DFT results

compound & system & functional & remark & result \\
\hline
In-Ga-Zn oxide (amorphous, 3:2:1 metal atomic ratio) & Zn atom (neighbours O at 1.95, 1.97, 1.98 and 2.03 Å; H at 1.67 Å; nearest metal In at 3.04 Å; 1.67 Å from the defect) at interstitial H (charge 0; as H on metal; nearest metals Zn at 1.7 Å, Zn at 2.3 Å, Ga at 2.9 Å, Ga at 3.2 Å and Ga at 3.3 Å) & HSE06 on r²SCAN geometries & a learned potential made the glass; the structure isn't a minimum in HSE06; this form is never the stable one in HSE06 & net s spin on the atom (in its PAW sphere) -0.004 electrons; net p spin on the atom (in its PAW sphere) 0.011 electrons; net d spin on the atom (in its PAW sphere) 0.103 electrons \\
amorphous InGaZnO$_4$ cooled from the melt at 270 K/ps & O atom (neighbours Ga at 1.86 Å (which has 4 O), Zn at 2.06 Å (5 O), Zn at 2.13 Å (4 O), Zn at 2.15 Å (4 O); 2.4 Å from the defect) at interstitial H (charge 0; as H on metal; nearest metals Zn at 1.7 Å, Zn at 1.7 Å, Zn at 2.6 Å, Zn at 2.7 Å and Zn at 3.0 Å) & DFT-r2SCAN & a learned potential made the glass; this form is never the stable one in HSE06 & net s spin on the atom (in its PAW sphere) 0.004 electrons; net p spin on the atom (in its PAW sphere) 0.077 electrons \\
amorphous Ga$_2$O$_3$ & Ga atom (neighbours O at 1.87, 1.89, 1.94, 1.98 and 2.17 Å; nearest metal Ga at 2.83 Å; 1.9 Å from the defect) at an O vacancy (charge +1; the missing O was bonded to 3 Ga; nearest metals Ga at 1.8 Å, Ga at 1.9 Å, Ga at 2.2 Å, Ga at 3.4 Å and Ga at 3.5 Å) & DFT-r2SCAN & a learned potential made the glass; this form is never the stable one in HSE06 & net s spin on the atom (in its PAW sphere) 0.010 electrons; net p spin on the atom (in its PAW sphere) 0.015 electrons; net d spin on the atom (in its PAW sphere) 0.008 electrons \\
a-GaZnO (Ga:Zn = 5:1) & Ga atom (neighbours O at 1.82, 1.84, 1.84 and 1.90 Å; H at 2.16 Å; nearest metal Ga at 2.93 Å; 2.16 Å from the defect) at interstitial H (charge 0; as H on metal; nearest metals Zn at 1.9 Å, Ga at 2.2 Å, Ga at 2.8 Å, Ga at 2.9 Å and Ga at 3.0 Å) & LAK on r²SCAN geometries & a learned potential made the glass; this form is never the stable one in HSE06 & net s spin on the atom (in its PAW sphere) -0.005 electrons; net p spin on the atom (in its PAW sphere) -0.003 electrons; net d spin on the atom (in its PAW sphere) 0.011 electrons \\